Computed values

According to RPBE ΔSCF on r²SCAN+rVV10 geometries, a C atom (bonded to 3 H and N; C-N 1.42 Å; one of 2 alike) of intact adsorbed ZrCp(NMe2)3 on (0001) face of ruthenium with 25% of its hcp hollows filled by oxygen in a 2×2 superstructure (surface coverage 0.99 nm⁻²) (remark: not checked against measurements) has a C 1s XPS chemical shift vs. C bonded to 3 H and N in gas-phase CpZr[N(CH3)2]3 (adsorbate-free surface work function added) of -0.70 eV.
According to r²SCAN ΔSCF on r²SCAN+rVV10 geometries, a C atom (in C2H5Zn; bonded to 2 H, C and Zn) of the adsorbed product of the step O-H* + ZnEt2 → O-ZnEt* + C2H6 on Si0.5Ge0.5(100), with OH on each dimer's Si and H on its Ge, on alternate sides of the row (coverage 0.82 per nm²) (remark: not checked against measurements; one random arrangement of the alloy; the product may have lower forms) has a carbon 1s core-level binding energy shift relative to C with 2 H, C and Zn neighbours in gaseous diethylzinc of -0.52 eV, a ΔBE_initial(C 1s) vs C bonded to 2 H, C and Zn in gas-phase ZnEt2 of 0.79 eV and a final-state (screening) part of the C 1s shift (relative to C bonded to 2 H, C and Zn in gaseous ZnEt2) of -1.31 eV.
At the PBEsol ΔSCF on r²SCAN+rVV10 geometries level, a C atom (in C4H13N2OV; bonded to 3 H and N; one of 4 alike) of the adsorbed product of the step O-V(NMe2)3* + H2O → O-V(NMe2)2(OH)* + HNMe2 (earlier: V(NMe2)4 binds at O-H and loses NMe2 as HNMe2) on α-cristobalite SiO2(101) with 4.9 single silanols per nm² (coverage 0.61 per nm²) (remark: not checked against measurements; the product may have lower forms) shows a shift in C 1s core ionisation energy relative to carbon attached to 4 H in CH₄ gas of 0.34 eV.
According to HSE06 ΔSCF on r²SCAN+rVV10 geometries, a C atom (in CHO2; bonded to H and 2 O) of reacted HCOOH (split into CHO2 (on Ga) and H (on O)) on hydroxyl-covered β-Ga₂O₃(010) slab with 5.8 terminal and 5.8 bridging OH per nm² of surface (surface coverage 0.73 nm⁻²) (remark: not checked against measurements; other products may be lower; less sure, as electrons probably drifted into a level that the hole pulls down) has a C 1s binding energy shift vs. gaseous HCOOH (reference C bonded to H and 2 O) of -1.88 eV.
According to RPBE ΔSCF on r²SCAN+rVV10 geometries, a C atom (in C5H5; bonded to H and 2 C, and to Ir of the surface; one of 5 alike) of reacted MgCp2 (split into C5H5Mg (on Ir) and C5H5 (on Ir)) on uncovered (111) face of iridium (surface coverage 0.98 nm⁻²) (remark: not checked against measurements; other products may be lower) has a core-level C 1s binding-energy shift (relative to C bonded to H, 2 C and Mg in gaseous MgCp2, after adding the adsorbate-free surface's work function) of -0.32 eV.
According to PBEsol ΔSCF on r²SCAN+rVV10 geometries, a C atom (in CH3; bonded to 3 H, and to 2 Rh of the surface) of the adsorbed product of the step AlMe3 → AlMe2* + Me* on uncovered (111) face of rhodium (surface coverage 1.01 nm⁻²) (remark: not checked against measurements; the product may have lower forms) has a ΔBE(C 1s) vs. C bonded to 3 H and Al in AlMe3(g) (adsorbate-free surface work function added) of -0.31 eV.
According to r²SCAN ΔSCF on r²SCAN+rVV10 geometries, a C atom (in C6H14O2Ti; bonded to 3 H and C; 2.4 Å above the adsorbate-free surface's top heavy atom; one of 2 alike) of the adsorbed product of the step O-H* + O-Ti(OiPr)3* → (O)2Ti(OiPr)2* + iPrOH (earlier: Ti(OiPr)4 binds at O-H and loses OiPr as iPrOH) on hydroxyl-covered monoclinic HfO₂(-111) with OH densities of 2.3 nm⁻² (terminal) and 2.3 nm⁻² (bridging) (surface coverage 0.76 nm⁻²) (remark: not checked against measurements; the product may have lower forms) has a core-level C 1s binding-energy shift (relative to C bonded to 3 H and C in gaseous Ti(OiPr)4) of -0.74 eV, an initial-state part of the C 1s shift (relative to C bonded to 3 H and C in gaseous Ti(OiPr)4) of 0.06 eV and a final-state (screening) part of the C 1s shift (relative to C bonded to 3 H and C in gaseous Ti(OiPr)4) of -0.80 eV.
According to r²SCAN ΔSCF on r²SCAN+rVV10 geometries, a C atom (in C11H10Co2O5; bonded to 3 H and C; one of 3 alike) of the adsorbed product of the step CCTBA → CO* + C11H10Co2O5* (CCTBA dissociates at its Co-C bond) on clean α-Al₂O₃(0001) slab (surface coverage 0.73 nm⁻²) (remark: not checked against measurements; the product may have lower forms) has a core-level C 1s binding-energy shift (relative to C bonded to 3 H and C in gaseous CCTBA) of -0.71 eV, an initial-state part of the C 1s shift (relative to C bonded to 3 H and C in gaseous CCTBA) of -0.07 eV and a final-state (screening) part of the C 1s shift (relative to C bonded to 3 H and C in gaseous CCTBA) of -0.64 eV.
According to r²SCAN ΔSCF on r²SCAN+rVV10 geometries, a C atom (in CH3O3S; bonded to 3 H and S) of the adsorbed product of the step OH* + MeSO3H → O3SMe* + H2O on hydroxylated (111)-oriented slab of bixbyite Y₂O₃ with 3.1 bridged OH groups per nm² (surface coverage 0.52 nm⁻²) (remark: not checked against measurements; the product may have lower forms) has a shift in carbon 1s binding energy from that of carbon bonded to 3 H and S in methanesulphonic acid vapour of -1.34 eV, an initial-state part of the C 1s shift (relative to C bonded to 3 H and S in gaseous MeSO3H) of -0.42 eV and a final-state (screening) part of the C 1s shift (relative to C bonded to 3 H and S in gaseous MeSO3H) of -0.92 eV.
According to HSE06 ΔSCF, a C atom (bonded to 1 B at 1.66 Å and 3 Si at 1.88 to 1.98 Å; bonded to the added B; 1.3 Å into the 4H-SiC from the interface at the Si face (0001) of 4H-SiC) at a Si dangling bond (backed by three C) with B in place of the Si (charge 0; 1.2 Å into the 4H-SiC from the interface at the Si face (0001) of 4H-SiC) in a stack of SiO₂ on the polar planes of SiC (4H polytype) (remark: atoms' shifts narrowly missed their lab check; one small model of the interface) has a ΔBE (C 1s, same atom, with defect minus without) of 0.33 eV.
According to HSE06 ΔSCF on r²SCAN+rVV10 geometries, a C atom (in C9H24HfN3; bonded to 3 H and N; one of 3 alike) of the adsorbed product of the step O-H* + Hf(NEtMe)4 → O-Hf(NEtMe)3* + HNEtMe on (2×1)-reconstructed Ge(100) surface with one Ge–OH and one Ge–H per dimer, all Ge–OH on the same side of the row (surface coverage 0.78 nm⁻²) (remark: not checked against measurements; the product may have lower forms) has a C 1s core-level shift (CLS) vs. C bonded to 3 H and N in gas-phase TEMAH, averaged over 4 such atoms of -0.34 eV.
According to r²SCAN ΔSCF on r²SCAN+rVV10 geometries, a C atom (in CO; bonded to O, and to Ru of the surface; one of 2 alike) of reacted dicobalt hexacarbonyl tert-butylacetylene (split into C10H9Co2O4 (on Al and Ru), 2 × CO (on Ru) and H (on Ru)) on clean RuAl(110) surface (surface coverage 1.00 nm⁻²) (remark: not checked against measurements; other products may be lower) has a core-level C 1s binding-energy shift (relative to C bonded to O and Co in gaseous CCTBA, a mean over 6 such atoms, after adding the adsorbate-free surface's work function) of -2.78 eV, an initial-state part of the C 1s shift (relative to C bonded to O and Co in gaseous CCTBA, a mean over 6 such atoms, after adding the adsorbate-free surface's work function) of -0.35 eV and a final-state (screening) part of the C 1s shift (relative to C bonded to O and Co in gaseous CCTBA, a mean over 6 such atoms, after adding the adsorbate-free surface's work function) of -2.43 eV.
According to PBEsol ΔSCF on r²SCAN+rVV10 geometries, a C atom (in CH3; bonded to 3 H, and to 3 Cu of the surface; one of 2 alike) of the adsorbed product of the step AlMe2* → AlMe* + Me* (earlier: AlMe3 monomer dissociates at its bond to Me) on uncovered (111) face of copper (surface coverage 1.14 nm⁻²) (remark: not checked against measurements; the product may have lower forms) has a ΔBE(C 1s) vs. C bonded to 3 H and Al in AlMe3(g) (adsorbate-free surface work function added) of -0.78 eV.
At the r²SCAN ΔSCF on r²SCAN+rVV10 geometries level, a C atom (in a molecule with no bond to the surface; bonded to 3 H and O; one of 3 alike) of intact adsorbed SiPh(OMe)3 on β-Si₃N₄(0001) termination carrying 6.0 NH₂ + 6.0 NH per nm² (surface coverage 0.67 nm⁻²) (remark: not checked against measurements) shows a C 1s core-level shift referenced to C with 3 H neighbours and one O neighbour in SiPh(OMe)3 vapour of -0.86 eV, an initial-state part of the C 1s shift (relative to C bonded to 3 H and O in gaseous SiPh(OMe)3) of 0.04 eV and a final-state (screening) part of the C 1s shift (relative to C bonded to 3 H and O in gaseous SiPh(OMe)3) of -0.90 eV.
At the PBEsol ΔSCF on r²SCAN geometries level, C on the N site neighboring O on the N site in h-BN (space group P6₃/mmc, hexagonal) (at the measured lattice, charge 0, atom: C with 3 B at 1.43 to 1.48 Å, part of the defect) (remark: such values missed their lab check) shows a C 1s binding energy minus that of carbon substituting for nitrogen in charge state -1 of 1.32 eV.
According to r²SCAN ΔSCF on r²SCAN+rVV10 geometries, a C atom (in a molecule with no bond to the surface; bonded to H, 2 C and Hf; one of 5 alike) of intact adsorbed HfCp(NMe2)3 on clean MgO(100) surface (surface coverage 0.71 nm⁻²) (remark: not checked against measurements) has a C 1s ΔBE relative to C bound to H, 2 C and Hf in gaseous CpHf[N(CH3)2]3 of 0.03 eV, an initial-state part of the C 1s shift (relative to C bonded to H, 2 C and Hf in gaseous HfCp(NMe2)3) of 0.72 eV and a final-state part of the C 1s core-level shift relative to C bonded to H, 2 C and Hf in gas-phase HfCp(NMe2)3 of -0.69 eV.
According to r²SCAN ΔSCF on r²SCAN+rVV10 geometries, a C atom (bonded to H, 2 C and Ru; one of 7 alike) of intact adsorbed Ru(EtCp)2 on clean AlN(10-10) surface (surface coverage 0.59 nm⁻²) (remark: not checked against measurements; partly dissociated, with a bond stretched by over 18%) has a core-level C 1s binding-energy shift (relative to C bonded to H, 2 C and Ru in gaseous Ru(EtCp)2, a mean over 7 such atoms) of -0.45 eV, an initial-state part of the C 1s shift (relative to C bonded to H, 2 C and Ru in gaseous Ru(EtCp)2, a mean over 7 such atoms) of 0.57 eV and a final-state (screening) part of the C 1s shift (relative to C bonded to H, 2 C and Ru in gaseous Ru(EtCp)2, a mean over 7 such atoms) of -1.02 eV.
At the PBEsol ΔSCF on r²SCAN+rVV10 geometries level, a C atom (bonded to H, 2 C and Ru; one of 4 alike) of intact adsorbed tricarbonyl(1,3-cyclohexadiene)ruthenium on uncovered (110) face of molybdenum (surface coverage 0.89 nm⁻²) (remark: not checked against measurements; a charge-transfer final state, so the main line may lie higher) shows a core-level C 1s binding-energy shift (relative to C bonded to H, 2 C and Ru in gaseous Ru(chd)(CO)3, a mean over 4 such atoms, after adding the adsorbate-free surface's work function) of -1.72 eV.
At the r²SCAN ΔSCF on r²SCAN+rVV10 geometries level, a C atom (in C2H6N; bonded to 3 H and N; C-N 1.43 Å) of the adsorbed product of the step Hf(NMe2)3* → Hf(NMe2)2* + NMe2* (earlier: Hf(NMe2)4 dissociates at its bond to NMe2) on bare (-111) surface of monoclinic ZrO₂ (surface coverage 0.75 nm⁻²) (remark: not checked against measurements; the product may have lower forms) shows a C 1s CLS referenced to C bonded to 3 H and N in free Hf(NMe2)4, average of 8 like atoms of 0.18 eV, an initial-state part of the C 1s shift relative to C bonded to 3 H and N in gaseous Hf(NMe2)4, a mean over 8 such atoms of 1.54 eV and a relaxation part of the C 1s core-level binding-energy shift relative to C with 3 H and N neighbors in isolated gas-phase tetrakis(dimethylamino)hafnium, averaged over 8 such atoms of -1.36 eV.
According to HSE06 ΔSCF on r²SCAN+rVV10 geometries, a C atom (bonded to 3 H and Al; one of 2 alike) of intact adsorbed AlMe2(OiPr) on 4H-SiC(0001), with one OH on each top Si atom (coverage 1.02 per nm²) (remark: not checked against measurements; an idealized termination) has a C 1s photoelectron binding-energy shift ΔEb, taking C bonded to 3 H and Al in gaseous Me2Al(O-i-Pr) as zero of -1.78 eV.
According to PBEsol ΔSCF on r²SCAN+rVV10 geometries, a C atom (bonded to 3 H and Al, and to W of the surface) of intact adsorbed AlMe2(OiPr) on uncovered (110) face of tungsten (surface coverage 0.88 nm⁻²) (remark: not checked against measurements; at best metastable, as a reacted form is lower) has a core-level C 1s binding-energy shift (relative to C bonded to 3 H and Al in gaseous AlMe2(OiPr), 1.95 Å from its heavy neighbour, after adding the adsorbate-free surface's work function) of -1.27 eV.
At the r²SCAN ΔSCF on r²SCAN+rVV10 geometries level, a C atom (in a molecule with no bond to the surface; bonded to H, 2 C and Co; one of 5 alike) of intact adsorbed CoCp(CO)2 on InGaZnO₄ (amorphous, 6.9 surface OH per nm²) (surface coverage 0.86 nm⁻²) (remark: not checked against measurements; one small patch, and a learned potential made the glass; the surface is metastable, as it has a lower form) shows a core-level C 1s binding-energy shift (relative to C bonded to H, 2 C and Co in gaseous CoCp(CO)2) of -0.59 eV, an initial-state part of the C 1s shift (relative to C bonded to H, 2 C and Co in gaseous CoCp(CO)2) of 0.28 eV and a final-state (screening) part of the C 1s shift (relative to C bonded to H, 2 C and Co in gaseous CoCp(CO)2) of -0.87 eV.
At the r²SCAN ΔSCF on r²SCAN+rVV10 geometries level, a C atom (in C12H30N3Ti; bonded to 2 H, N and C; one of 6 alike) of the adsorbed product of the step O-H* + Ti(NEt2)4 → O-Ti(NEt2)3* + HNEt2 on hydroxylated anatase TiO₂(001) surface (4.7 terminal OH/nm²) (surface coverage 0.78 nm⁻²) (remark: not checked against measurements; the real surface's full reconstruction is left out; the product may have lower forms) shows a core-level C 1s binding-energy shift (relative to C bonded to 2 H, N and C in gaseous Ti(NEt2)4) of -0.03 eV, an initial-state part of the C 1s shift (relative to C bonded to 2 H, N and C in gaseous Ti(NEt2)4) of 0.69 eV and a final-state (screening) part of the C 1s shift (relative to C bonded to 2 H, N and C in gaseous Ti(NEt2)4) of -0.72 eV.
According to HSE06 ΔSCF on r²SCAN geometries, C on O's site next to La on Zr's site in HfZrO4 (space group Pc) (polar orthorhombic phase, Hf and Zr in alternate (001) planes, charge +1, on the O site with 2 Hf at 2.13 to 2.25 Å and 2 Zr at 2.13 to 2.26 Å, atom: C with 2 O at 1.50 to 1.52 Å, 2 Hf at 2.15 to 2.38 Å, 1 Zr at 2.47 Å and 1 La at 2.76 Å, part of the defect) (remark: such values missed their lab check) has a C 1s binding energy minus that of carbon substituting for oxygen in charge state -2 of 5.79 eV.
According to r²SCAN ΔSCF on r²SCAN+rVV10 geometries, a C atom (in C2H7Si; bonded to 3 H and Si; one of 2 alike) of reacted SiHMe3 (split into C2H7Si (on N) and CH3 (on Ga)) on clean GaN(10-10) surface (surface coverage 1.01 nm⁻²) (remark: not checked against measurements; other products may be lower) has a core-level C 1s binding-energy shift (relative to C bonded to 3 H and Si in gaseous SiHMe3) of -0.64 eV, an initial-state part of the C 1s shift (relative to C bonded to 3 H and Si in gaseous SiHMe3) of 0.80 eV and a final-state (screening) part of the C 1s shift (relative to C bonded to 3 H and Si in gaseous SiHMe3) of -1.44 eV.
At the r²SCAN ΔSCF on r²SCAN+rVV10 geometries level, a C atom (in C2H5S; bonded to 3 H and C) of reacted EtSH (split into C2H5S (on Zn) and H2O (with OH from the slab, with no bond to the surface)) on hydroxylated wurtzite ZnO(10-10) with 3.0 terminal OH, 3.0 bridging OH and 3.0 H₂O per nm² (surface coverage 0.75 nm⁻²) (remark: not checked against measurements; other products may be lower) shows a C 1s BE shift referenced to C with 3 H and one C as bonded neighbours in ethanethiol vapour of -1.64 eV, an initial-state part of the C 1s shift (relative to C bonded to 3 H and C in gaseous EtSH) of -0.33 eV and a final-state (screening) part of the C 1s shift (relative to C bonded to 3 H and C in gaseous EtSH) of -1.31 eV.
At the r²SCAN ΔSCF on r²SCAN+rVV10 geometries level, a C atom (in CO; bonded to O, and to Al of the surface) of the adsorbed product of the step Ni(CO)4 → Ni(CO)3* + CO* on uncovered (111) face of aluminum (surface coverage 0.91 nm⁻²) (remark: not checked against measurements; the product may have lower forms) shows a C 1s CLS with the bare substrate's work function added, vs. gaseous Ni(CO)₄ (C site bonded to O and Ni) of -4.20 eV, an initial-state part of the C 1s shift (relative to C bonded to O and Ni in gaseous Ni(CO)4, after adding the adsorbate-free surface's work function) of -0.21 eV and a final-state (screening) part of the C 1s shift (relative to C bonded to O and Ni in gaseous Ni(CO)4, after adding the adsorbate-free surface's work function) of -3.99 eV.
According to PBEsol ΔSCF on r²SCAN+rVV10 geometries, a C atom (in C8H26HfN4; bonded to 3 H and N; C-N 1.45 Å; one of 7 alike) of reacted Hf(NMe2)4 (turned into C8H26HfN4 (with H2 from the slab, on O)) on Ta₂O₅ (amorphous, 4.7 surface OH per nm²) (surface coverage 0.79 nm⁻²) (remark: not checked against measurements; one small patch, and a learned potential made the glass; the surface is metastable, as it has a lower form; other products may be lower) has a C 1s CLS referenced to C bonded to 3 H and N in free Hf(NMe2)4, average of 8 like atoms of -0.13 eV.
According to r²SCAN ΔSCF on r²SCAN+rVV10 geometries, a C atom (bonded to 3 H and N; one of 3 alike) of intact adsorbed NMe3 on pristine NiSi(010) in the Pnma setting with b as the smallest lattice parameter (surface coverage 0.89 nm⁻²) (remark: not checked against measurements; the thin slab distorts; the surface is metastable, as it has a lower form) has a core-level C 1s binding-energy shift (relative to C bonded to 3 H and N in gaseous NMe3, after adding the adsorbate-free surface's work function) of -0.25 eV, an initial-state part of the C 1s shift (relative to C bonded to 3 H and N in gaseous NMe3, after adding the adsorbate-free surface's work function) of 1.97 eV and a final-state (screening) part of the C 1s shift (relative to C bonded to 3 H and N in gaseous NMe3, after adding the adsorbate-free surface's work function) of -2.22 eV.